Relaxed structures from a DFT study of Mn substituting for Si at the Σ9 (221)[1-10] symmetric tilt grain boundary in fluorite CoSi2

They can include metastable forms and reference structures, such as a clean host or a free molecule. Learned potentials proposed many of the starting structures, and made any amorphous part.

A periodic cell (Co84MnSi167, net moment 2.4 μB), relaxed in r2SCAN with the first 42 atoms held:
252
Lattice="11.276 0 0 0 11.276 0 0 0 24.9794" pbc="T T T"
Si 0.94 6.16 0.242
Si 4.698 6.16 0.242
Si 8.457 6.16 0.242
Co 2.819 4.987 0.597
Co 6.578 4.987 0.597
Co 10.336 4.987 0.597
Si 0.94 3.656 0.816
Si 4.698 3.656 0.816
Si 8.457 3.656 0.816
Si 2.819 9.243 1.074
Si 6.578 9.243 1.074
Si 10.336 9.243 1.074
Co 0.94 8.095 1.354
Co 4.698 8.095 1.354
Co 8.457 8.095 1.354
Si 2.819 6.859 1.876
Si 6.578 6.859 1.876
Si 10.336 6.859 1.876
Si 0.94 1.265 1.994
Si 4.698 1.265 1.994
Si 8.457 1.265 1.994
Si 0.94 6.903 22.986
Si 4.698 6.903 22.986
Si 8.457 6.903 22.986
Si 2.819 1.221 23.104
Si 6.578 1.221 23.104
Si 10.336 1.221 23.104
Co 0.94 2.457 23.626
Co 4.698 2.457 23.626
Co 8.457 2.457 23.626
Si 2.819 3.605 23.905
Si 6.578 3.605 23.905
Si 10.336 3.605 23.905
Si 0.94 9.294 24.164
Si 4.698 9.294 24.164
Si 8.457 9.294 24.164
Co 2.819 10.625 24.382
Co 6.578 10.625 24.382
Co 10.336 10.625 24.382
Si 0.94 0.522 24.738
Si 4.698 0.522 24.738
Si 8.457 0.522 24.738
Co 2.821 0.007 2.101
Co 6.579 0.005 2.104
Co 10.335 0.007 2.1
Si 0.941 9.994 2.708
Si 4.699 9.988 2.715
Si 8.458 9.988 2.715
Si 2.817 4.396 2.753
Si 6.579 4.388 2.751
Si 10.339 4.396 2.753
Co 0.941 3.138 3.105
Co 4.694 3.14 3.113
Co 8.464 3.14 3.113
Si 2.819 1.875 3.586
Si 6.579 1.884 3.564
Si 10.34 1.875 3.586
Si 0.941 7.525 3.616
Si 4.703 7.513 3.612
Si 8.455 7.512 3.613
Co 2.821 6.287 4.08
Co 6.579 6.277 4.077
Co 10.338 6.287 4.081
Si 2.826 10.686 4.408
Si 6.581 10.681 4.411
Si 10.335 10.686 4.407
Si 0.942 5.012 4.484
Si 4.7 5.014 4.497
Si 8.459 5.013 4.497
Co 4.701 9.428 4.888
Co 8.461 9.428 4.888
Co 0.943 9.457 4.882
Si 0.944 2.529 5.344
Si 4.69 2.548 5.365
Si 8.474 2.547 5.365
Si 2.832 8.172 5.38
Si 6.582 8.169 5.38
Si 10.332 8.172 5.381
Co 6.583 1.293 5.749
Co 2.812 1.262 5.791
Co 10.354 1.262 5.792
Si 4.713 0.034 6.211
Si 8.453 0.034 6.21
Si 0.946 0.019 6.302
Si 2.825 5.669 6.272
Si 6.583 5.657 6.27
Si 10.342 5.669 6.273
Co 0.946 4.371 6.695
Co 4.691 4.412 6.731
Co 8.476 4.412 6.732
Si 0.946 8.829 7.001
Si 2.825 3.13 7.147
Si 10.344 3.129 7.147
Si 6.584 3.156 7.114
Si 4.707 8.797 7.101
Si 8.461 8.797 7.101
Co 6.585 7.538 7.603
Co 2.788 7.569 7.633
Co 10.382 7.569 7.634
Si 2.812 0.671 8.019
Si 6.586 0.702 7.974
Si 10.36 0.672 8.02
Si 0.948 6.193 7.971
Si 4.704 6.296 8.057
Si 8.467 6.296 8.058
Co 4.74 10.707 8.409
Co 8.433 10.708 8.409
Co 0.949 10.628 8.555
Si 0.948 3.791 8.909
Si 4.689 3.808 8.927
Si 8.485 3.808 8.928
Si 6.587 9.441 8.877
Si 2.935 9.525 8.888
Si 10.238 9.527 8.888
Mn 0.948 8.255 9.339
Co 2.802 2.537 9.422
Co 10.373 2.537 9.424
Co 6.587 2.565 9.356
Si 4.719 1.318 9.723
Si 8.456 1.318 9.723
Si 0.95 1.266 9.816
Si 2.923 6.916 9.789
Si 10.251 6.915 9.79
Si 6.587 6.963 9.777
Co 0.949 5.769 10.249
Co 4.715 5.69 10.371
Co 8.459 5.69 10.372
Si 2.794 4.444 10.5
Si 6.587 4.432 10.489
Si 10.38 4.444 10.501
Si 4.741 10.076 10.611
Si 8.435 10.076 10.611
Co 2.76 8.899 11.1
Co 10.418 8.899 11.1
Co 6.589 8.82 11.155
Si 4.658 7.725 11.45
Si 8.519 7.725 11.451
Si 0.952 7.721 11.617
Si 2.78 1.889 11.659
Si 10.396 1.89 11.662
Si 6.588 2.089 11.673
Co 0.95 0.264 11.856
Co 4.772 0.704 11.852
Co 8.404 0.703 11.853
Si 3.029 10.736 12.309
Si 10.148 10.736 12.31
Si 6.588 10.768 12.269
Si 6.591 5.085 12.742
Si 2.852 5.051 12.753
Si 10.329 5.052 12.754
Co 0.952 6.196 13.1
Co 4.701 6.274 13.082
Co 8.478 6.274 13.083
Si 2.828 7.57 13.324
Si 6.589 7.577 13.298
Si 10.351 7.57 13.323
Si 0.952 1.836 13.462
Si 4.731 2.022 13.562
Si 8.45 2.021 13.562
Co 2.795 3.078 13.8
Co 10.385 3.079 13.8
Co 6.59 3.176 13.901
Si 0.951 4.325 14.37
Si 4.681 4.381 14.357
Si 8.496 4.381 14.357
Si 6.589 9.947 14.458
Si 2.802 9.975 14.519
Si 10.377 9.975 14.519
Co 4.702 11.216 14.495
Co 8.475 11.216 14.496
Co 0.951 11.221 14.715
Si 2.823 1.245 15.208
Si 6.588 1.242 15.188
Si 10.353 1.244 15.208
Si 0.951 6.83 15.246
Si 4.714 6.854 15.241
Si 8.465 6.853 15.241
Co 2.825 8.095 15.602
Co 6.588 8.104 15.599
Co 10.351 8.095 15.602
Si 2.826 3.727 16.084
Si 10.351 3.727 16.084
Si 6.588 3.753 16.126
Si 0.949 9.342 16.112
Si 4.704 9.368 16.052
Si 8.47 9.369 16.052
Co 0.949 4.958 16.564
Co 4.697 4.972 16.555
Co 8.477 4.972 16.556
Si 0.949 0.584 16.944
Si 4.708 0.575 16.875
Si 8.466 0.575 16.875
Si 2.821 6.231 16.997
Si 6.586 6.235 16.989
Si 10.353 6.231 16.997
Co 2.841 1.829 17.374
Co 6.586 1.815 17.357
Co 10.331 1.83 17.374
Si 6.586 8.72 17.841
Si 0.947 3.081 17.876
Si 4.711 3.092 17.878
Si 8.459 3.092 17.878
Si 2.828 8.719 17.85
Si 10.343 8.719 17.85
Co 4.707 9.992 18.237
Co 8.462 9.992 18.237
Co 0.946 9.983 18.282
Si 4.704 5.618 18.75
Si 2.827 11.242 18.719
Si 6.584 11.241 18.717
Si 10.339 11.242 18.718
Si 0.947 5.615 18.755
Si 8.465 5.618 18.75
Co 2.825 6.871 19.217
Co 6.584 6.872 19.211
Co 10.342 6.871 19.216
Si 2.828 2.494 19.588
Si 6.582 2.489 19.578
Si 10.338 2.494 19.588
Si 0.944 8.133 19.637
Si 4.704 8.143 19.621
Si 8.46 8.143 19.621
Co 0.944 3.748 20.09
Co 4.707 3.755 20.092
Co 8.456 3.755 20.092
Si 0.942 10.628 20.489
Si 4.702 10.626 20.467
Si 8.459 10.625 20.467
Si 2.823 5.003 20.567
Si 6.581 5.008 20.569
Si 10.338 5.003 20.566
Co 2.823 0.615 20.909
Co 6.58 0.614 20.907
Co 10.336 0.616 20.909
Si 0.941 1.844 21.369
Si 4.702 1.847 21.367
Si 8.456 1.847 21.367
Si 2.821 7.498 21.402
Si 6.58 7.499 21.399
Si 10.338 7.498 21.402
Co 0.941 8.767 21.874
Co 4.699 8.767 21.864
Co 8.458 8.767 21.864
Si 2.821 10.011 22.235
Si 6.578 10.011 22.234
Si 10.335 10.012 22.235
Si 0.942 4.338 22.258
Si 4.701 4.339 22.259
Si 8.457 4.34 22.259
Co 2.82 5.636 22.871
Co 6.578 5.638 22.874
Co 10.338 5.635 22.87

A periodic cell (Co84MnSi167, net moment 3.1 μB), relaxed in r2SCAN with the first 42 atoms held:
252
Lattice="11.276 0 0 0 11.276 0 0 0 24.9794" pbc="T T T"
Si 0.94 6.16 0.242
Si 4.698 6.16 0.242
Si 8.457 6.16 0.242
Co 2.819 4.987 0.597
Co 6.578 4.987 0.597
Co 10.336 4.987 0.597
Si 0.94 3.656 0.816
Si 4.698 3.656 0.816
Si 8.457 3.656 0.816
Si 2.819 9.243 1.074
Si 6.578 9.243 1.074
Si 10.336 9.243 1.074
Co 0.94 8.095 1.354
Co 4.698 8.095 1.354
Co 8.457 8.095 1.354
Si 2.819 6.859 1.876
Si 6.578 6.859 1.876
Si 10.336 6.859 1.876
Si 0.94 1.265 1.994
Si 4.698 1.265 1.994
Si 8.457 1.265 1.994
Si 0.94 6.903 22.986
Si 4.698 6.903 22.986
Si 8.457 6.903 22.986
Si 2.819 1.221 23.104
Si 6.578 1.221 23.104
Si 10.336 1.221 23.104
Co 0.94 2.457 23.626
Co 4.698 2.457 23.626
Co 8.457 2.457 23.626
Si 2.819 3.605 23.905
Si 6.578 3.605 23.905
Si 10.336 3.605 23.905
Si 0.94 9.294 24.164
Si 4.698 9.294 24.164
Si 8.457 9.294 24.164
Co 2.819 10.625 24.382
Co 6.578 10.625 24.382
Co 10.336 10.625 24.382
Si 0.94 0.522 24.738
Si 4.698 0.522 24.738
Si 8.457 0.522 24.738
Co 2.82 0.001 2.103
Co 6.578 0.002 2.105
Co 10.337 0.001 2.104
Si 2.819 4.383 2.748
Si 6.578 4.381 2.749
Si 10.336 4.383 2.748
Si 0.941 9.982 2.717
Si 4.699 9.982 2.716
Si 8.457 9.982 2.717
Co 0.94 3.135 3.105
Co 4.697 3.134 3.113
Co 8.459 3.134 3.114
Si 2.819 1.867 3.574
Si 6.578 1.87 3.575
Si 10.339 1.867 3.574
Si 0.941 7.496 3.613
Si 4.7 7.498 3.614
Si 8.457 7.498 3.614
Co 2.821 6.267 4.071
Co 6.579 6.265 4.072
Co 10.336 6.267 4.071
Si 2.822 10.657 4.41
Si 6.58 10.66 4.412
Si 10.338 10.657 4.41
Si 0.941 5.002 4.491
Si 4.7 5.002 4.502
Si 8.458 5.002 4.503
Co 0.943 9.407 4.884
Co 4.703 9.409 4.883
Co 8.458 9.41 4.884
Si 0.943 2.518 5.345
Si 4.699 2.522 5.361
Si 8.462 2.523 5.361
Si 6.58 8.146 5.389
Si 2.823 8.15 5.39
Si 10.338 8.15 5.39
Co 2.821 1.251 5.763
Co 6.582 1.258 5.765
Co 10.341 1.252 5.763
Si 4.703 0.001 6.22
Si 8.46 0.001 6.221
Si 0.944 11.272 6.221
Si 2.828 5.634 6.263
Si 6.582 5.627 6.266
Si 10.336 5.635 6.263
Co 0.944 4.383 6.699
Co 4.704 4.377 6.729
Co 8.461 4.377 6.73
Si 2.821 3.106 7.141
Si 6.582 3.111 7.134
Si 10.343 3.106 7.142
Si 0.945 8.753 7.101
Si 4.707 8.756 7.097
Si 8.46 8.756 7.098
Co 2.83 7.498 7.606
Co 6.583 7.489 7.607
Co 10.336 7.499 7.607
Si 2.836 0.62 7.987
Si 6.586 0.63 7.988
Si 10.336 0.62 7.988
Si 4.704 6.243 8.083
Si 8.464 6.244 8.084
Si 0.945 6.251 8.088
Co 0.948 10.638 8.413
Co 4.713 10.635 8.415
Co 8.458 10.636 8.415
Mn 0.946 3.761 8.928
Si 4.714 3.759 8.919
Si 8.455 3.759 8.921
Si 2.829 9.411 8.872
Si 6.585 9.402 8.873
Si 10.343 9.411 8.873
Co 2.854 2.474 9.391
Co 6.585 2.494 9.382
Co 10.317 2.474 9.392
Si 0.948 1.244 9.749
Si 4.718 1.237 9.747
Si 8.453 1.237 9.747
Si 2.829 6.935 9.778
Si 6.586 6.921 9.775
Si 10.341 6.935 9.778
Co 4.705 5.628 10.397
Co 8.463 5.628 10.399
Co 0.947 5.659 10.411
Si 2.826 4.372 10.491
Si 6.584 4.363 10.505
Si 10.343 4.372 10.492
Si 4.71 10.047 10.614
Si 8.466 10.047 10.614
Si 0.949 10.051 10.613
Co 2.831 8.82 11.135
Co 6.588 8.813 11.13
Co 10.345 8.82 11.136
Si 0.95 7.682 11.427
Si 4.709 7.669 11.416
Si 8.468 7.669 11.417
Si 2.833 1.962 11.678
Si 6.587 1.97 11.676
Si 10.342 1.962 11.679
Co 0.949 0.635 11.904
Co 4.715 0.637 11.9
Co 8.459 0.638 11.9
Si 2.833 10.746 12.255
Si 6.587 10.737 12.256
Si 10.341 10.746 12.255
Si 2.842 5.129 12.727
Si 6.597 5.123 12.733
Si 10.35 5.128 12.728
Co 0.957 6.295 13.094
Co 4.719 6.298 13.095
Co 8.471 6.298 13.095
Si 2.835 7.627 13.31
Si 6.593 7.631 13.308
Si 10.351 7.627 13.31
Si 0.956 2.033 13.56
Si 4.716 2.033 13.562
Si 8.472 2.033 13.562
Co 2.834 3.184 13.829
Co 6.593 3.184 13.841
Co 10.353 3.183 13.83
Si 0.955 4.419 14.362
Si 4.712 4.418 14.362
Si 8.473 4.418 14.362
Si 2.834 10.015 14.492
Si 6.593 10.017 14.495
Si 10.353 10.015 14.492
Co 0.955 0.002 14.601
Co 4.712 0.001 14.601
Co 8.473 0.001 14.601
Si 2.833 1.3 15.206
Si 6.591 1.297 15.208
Si 10.35 1.299 15.206
Si 0.955 6.896 15.242
Si 4.714 6.897 15.243
Si 8.472 6.897 15.244
Co 2.833 8.144 15.606
Co 6.592 8.144 15.606
Co 10.351 8.144 15.606
Si 2.832 3.779 16.098
Si 6.591 3.78 16.103
Si 10.35 3.78 16.098
Si 0.953 9.408 16.07
Si 4.711 9.408 16.07
Si 8.471 9.408 16.07
Co 0.953 5.01 16.562
Co 4.71 5.01 16.561
Co 8.471 5.01 16.561
Si 0.951 0.617 16.904
Si 4.71 0.617 16.905
Si 8.469 0.617 16.905
Si 2.831 6.274 16.993
Si 6.59 6.274 16.994
Si 10.349 6.274 16.993
Co 2.829 1.869 17.373
Co 6.588 1.868 17.375
Co 10.347 1.869 17.373
Si 0.949 3.127 17.879
Si 4.708 3.127 17.879
Si 8.467 3.127 17.879
Si 2.829 8.753 17.851
Si 6.588 8.753 17.851
Si 10.347 8.753 17.851
Co 0.949 10.021 18.257
Co 4.707 10.02 18.257
Co 8.466 10.02 18.257
Si 2.827 0 18.712
Si 10.344 0 18.712
Si 6.586 11.275 18.713
Si 0.948 5.643 18.757
Si 4.707 5.643 18.757
Si 8.465 5.643 18.757
Co 2.827 6.897 19.217
Co 6.585 6.897 19.217
Co 10.344 6.897 19.217
Si 2.825 2.515 19.59
Si 6.584 2.515 19.591
Si 10.342 2.515 19.591
Si 0.946 8.165 19.623
Si 4.705 8.164 19.624
Si 8.463 8.165 19.624
Co 0.945 3.775 20.096
Co 4.704 3.775 20.096
Co 8.462 3.775 20.096
Si 0.944 10.642 20.479
Si 4.702 10.642 20.479
Si 8.461 10.642 20.479
Si 2.823 5.025 20.568
Si 6.582 5.025 20.569
Si 10.341 5.025 20.568
Co 2.822 0.63 20.907
Co 6.581 0.63 20.908
Co 10.339 0.63 20.907
Si 0.942 1.861 21.365
Si 4.7 1.861 21.365
Si 8.459 1.861 21.365
Si 2.822 7.509 21.405
Si 6.58 7.509 21.405
Si 10.339 7.509 21.406
Co 0.942 8.774 21.87
Co 4.7 8.774 21.87
Co 8.459 8.774 21.87
Si 2.82 10.022 22.232
Si 6.579 10.021 22.232
Si 10.338 10.022 22.232
Si 0.942 4.345 22.263
Si 4.7 4.345 22.263
Si 8.459 4.345 22.263
Co 2.82 5.64 22.875
Co 6.579 5.64 22.876
Co 10.337 5.641 22.875

A periodic cell (Co84MnSi167, net moment 3.5 μB), relaxed in r2SCAN with the first 42 atoms held:
252
Lattice="11.276 0 0 0 11.276 0 0 0 24.9794" pbc="T T T"
Si 0.94 6.16 0.242
Si 4.698 6.16 0.242
Si 8.457 6.16 0.242
Co 2.819 4.987 0.597
Co 6.578 4.987 0.597
Co 10.336 4.987 0.597
Si 0.94 3.656 0.816
Si 4.698 3.656 0.816
Si 8.457 3.656 0.816
Si 2.819 9.243 1.074
Si 6.578 9.243 1.074
Si 10.336 9.243 1.074
Co 0.94 8.095 1.354
Co 4.698 8.095 1.354
Co 8.457 8.095 1.354
Si 2.819 6.859 1.876
Si 6.578 6.859 1.876
Si 10.336 6.859 1.876
Si 0.94 1.265 1.994
Si 4.698 1.265 1.994
Si 8.457 1.265 1.994
Si 0.94 6.903 22.986
Si 4.698 6.903 22.986
Si 8.457 6.903 22.986
Si 2.819 1.221 23.104
Si 6.578 1.221 23.104
Si 10.336 1.221 23.104
Co 0.94 2.457 23.626
Co 4.698 2.457 23.626
Co 8.457 2.457 23.626
Si 2.819 3.605 23.905
Si 6.578 3.605 23.905
Si 10.336 3.605 23.905
Si 0.94 9.294 24.164
Si 4.698 9.294 24.164
Si 8.457 9.294 24.164
Co 2.819 10.625 24.382
Co 6.578 10.625 24.382
Co 10.336 10.625 24.382
Si 0.94 0.522 24.738
Si 4.698 0.522 24.738
Si 8.457 0.522 24.738
Co 2.819 0.003 2.1
Co 6.579 0.004 2.104
Co 10.338 0.005 2.09
Si 10.334 4.39 2.748
Si 0.941 9.984 2.719
Si 4.7 9.985 2.715
Si 8.457 9.985 2.717
Si 2.826 4.392 2.751
Si 6.574 4.39 2.751
Co 0.945 3.146 3.097
Co 4.701 3.139 3.113
Co 8.452 3.143 3.103
Si 10.338 1.886 3.544
Si 2.821 1.877 3.568
Si 6.578 1.874 3.578
Si 0.939 7.515 3.622
Si 4.7 7.505 3.616
Si 8.454 7.508 3.621
Co 2.82 6.28 4.075
Co 6.575 6.27 4.081
Co 10.333 6.276 4.07
Si 2.825 10.67 4.404
Si 6.58 10.671 4.409
Si 10.338 10.676 4.396
Si 0.942 5.015 4.492
Si 4.694 5.006 4.513
Si 8.454 5.009 4.503
Co 0.94 9.435 4.903
Co 4.702 9.422 4.886
Co 8.461 9.43 4.894
Si 0.955 2.546 5.335
Si 8.456 2.538 5.343
Si 4.702 2.53 5.359
Si 2.822 8.166 5.388
Si 6.58 8.16 5.385
Si 10.34 8.164 5.379
Co 10.344 1.285 5.713
Co 2.829 1.264 5.754
Co 6.588 1.262 5.776
Si 0.957 0.021 6.234
Si 4.704 0.011 6.226
Si 8.468 0.016 6.234
Si 6.565 5.634 6.282
Si 10.333 5.646 6.261
Si 2.814 5.661 6.274
Co 0.941 4.395 6.712
Co 4.667 4.371 6.747
Co 8.459 4.376 6.732
Si 6.563 3.13 7.133
Si 10.342 3.135 7.127
Si 0.956 8.839 7.125
Si 4.704 8.774 7.097
Si 8.461 8.793 7.106
Si 2.792 3.096 7.156
Co 2.809 7.547 7.612
Co 6.585 7.528 7.603
Co 10.357 7.516 7.589
Si 10.375 0.709 7.846
Si 2.859 0.623 7.96
Si 6.588 0.642 7.997
Si 0.95 6.264 8.067
Si 4.691 6.267 8.063
Si 8.463 6.269 8.051
Co 4.734 10.647 8.43
Co 8.528 10.691 8.477
Co 0.936 10.751 8.508
Si 10.356 9.343 8.819
Si 4.611 3.72 8.927
Si 0.921 3.81 8.899
Si 8.473 3.766 8.914
Si 2.843 9.437 8.891
Si 6.608 9.422 8.889
Co 2.682 2.407 9.43
Co 6.531 2.542 9.386
Co 10.387 2.456 9.404
Si 8.341 1.347 9.736
Si 4.677 1.258 9.759
Si 6.568 6.923 9.768
Si 2.813 6.953 9.778
Si 10.349 6.964 9.78
Mn 10.382 0.104 10.159
Co 4.651 5.617 10.326
Co 8.474 5.663 10.326
Co 0.93 5.681 10.367
Si 2.774 4.358 10.484
Si 6.568 4.435 10.478
Si 10.339 4.4 10.465
Si 1.084 10.033 10.64
Si 4.737 10.047 10.635
Si 8.383 9.995 10.653
Co 10.375 8.939 11.131
Co 2.866 8.819 11.192
Co 6.588 8.789 11.172
Si 4.719 7.624 11.418
Si 0.942 7.689 11.444
Si 8.517 7.664 11.429
Co 0.972 0.804 11.641
Si 2.903 2.047 11.737
Si 6.628 1.976 11.694
Si 10.37 2.173 11.745
Co 4.749 0.644 11.909
Co 8.586 0.641 11.853
Si 2.808 10.822 12.237
Si 6.651 10.77 12.27
Si 10.522 10.791 12.478
Si 2.829 5.062 12.733
Si 6.628 5.057 12.746
Si 10.38 5.074 12.729
Co 4.724 6.217 13.071
Co 0.958 6.273 13.087
Co 8.501 6.255 13.079
Si 2.859 7.563 13.312
Si 6.593 7.559 13.31
Si 10.36 7.608 13.311
Si 0.968 2.014 13.502
Si 4.72 2.001 13.602
Si 8.488 1.994 13.569
Co 2.837 3.149 13.888
Co 6.612 3.132 13.863
Co 10.367 3.16 13.886
Si 0.966 4.397 14.383
Si 4.728 4.373 14.377
Si 8.482 4.387 14.378
Si 2.844 9.967 14.432
Si 6.588 9.976 14.477
Co 0.931 11.228 14.456
Si 10.335 9.946 14.567
Co 4.712 11.244 14.627
Co 8.486 11.231 14.584
Si 2.815 1.247 15.202
Si 6.604 1.253 15.219
Si 10.362 1.267 15.204
Si 0.962 6.855 15.247
Si 4.716 6.855 15.221
Si 8.475 6.854 15.239
Co 2.841 8.116 15.588
Co 6.59 8.105 15.594
Co 10.354 8.09 15.631
Si 2.834 3.754 16.126
Si 6.595 3.75 16.115
Si 10.357 3.761 16.128
Si 0.972 9.371 16.053
Si 4.713 9.377 16.068
Si 8.451 9.363 16.082
Co 0.96 4.989 16.582
Co 4.715 4.986 16.568
Co 8.469 4.984 16.575
Si 0.952 0.584 16.878
Si 4.71 0.587 16.909
Si 8.472 0.585 16.903
Si 6.59 6.249 16.998
Si 10.349 6.241 17.012
Si 2.838 6.256 16.994
Co 2.819 1.826 17.37
Co 6.593 1.837 17.382
Co 10.357 1.828 17.369
Si 2.834 8.727 17.841
Si 6.585 8.727 17.845
Si 0.951 3.1 17.887
Si 4.706 3.094 17.877
Si 8.474 3.094 17.883
Si 10.346 8.723 17.861
Co 0.95 10 18.231
Co 4.707 9.994 18.257
Co 8.467 9.995 18.256
Si 2.829 11.246 18.719
Si 6.586 11.247 18.718
Si 10.345 11.247 18.719
Si 0.951 5.629 18.769
Si 4.708 5.627 18.759
Si 8.466 5.628 18.764
Co 2.828 6.883 19.218
Co 6.586 6.881 19.22
Co 10.345 6.878 19.23
Si 2.824 2.497 19.587
Si 6.585 2.499 19.593
Si 10.345 2.497 19.588
Si 4.706 8.146 19.629
Si 8.464 8.146 19.63
Si 0.948 8.152 19.622
Co 0.946 3.759 20.099
Co 4.702 3.757 20.092
Co 8.465 3.758 20.096
Si 0.945 10.629 20.467
Si 4.702 10.63 20.478
Si 8.461 10.63 20.478
Si 2.824 5.012 20.569
Si 6.582 5.009 20.568
Si 10.342 5.009 20.576
Co 2.822 0.617 20.907
Co 6.581 0.618 20.909
Co 10.341 0.617 20.907
Si 0.942 1.848 21.369
Si 4.7 1.849 21.367
Si 8.461 1.849 21.367
Si 2.823 7.503 21.404
Si 6.581 7.502 21.405
Si 10.34 7.503 21.41
Co 0.943 8.77 21.866
Co 4.701 8.77 21.87
Co 8.459 8.77 21.871
Si 2.82 10.015 22.234
Si 6.579 10.014 22.236
Si 10.339 10.015 22.234
Si 0.943 4.341 22.263
Si 4.701 4.34 22.26
Si 8.459 4.34 22.262
Co 2.821 5.637 22.873
Co 6.579 5.637 22.873
Co 10.337 5.638 22.877
